crystal; system; functional; remark; shortest Li–Si interatomic distance [Å]; 2nd to 4th shortest Li–Si interatomic distance [Å]
Si; Li at a substitutional site, charge state -1, 2 unpaired electrons; DFT-HSE06; rough, as its electronic state depends on the k-points; 2.41; 2.43